Simulation summary

[learned potential, on a structure that it relaxed and DFT didn't] Pt₇Ag₈Sn (R3̄m, no. 166), (0001) face, slab: large: E_ads of H₂O (MLIP energy and geometry, no DFT relaxation) = -0.40 eV, E_ads of NH₃ (MLIP energy and geometry, no DFT relaxation) = -0.78 eV, MLIP adsorption energy difference (H₂O minus NH₃) on an MLIP-relaxed structure without DFT relaxation = 0.38 eV
[learned potential, on a structure that it relaxed and DFT didn't] WB2 (R-3m), (01-111) surface, slab: large: E_ads of H₂O (MLIP energy and geometry, no DFT relaxation) = -0.87 eV, E_ads of NH₃ (MLIP energy and geometry, no DFT relaxation) = -1.52 eV, MLIP adsorption energy difference (H₂O minus NH₃) on an MLIP-relaxed structure without DFT relaxation = 0.65 eV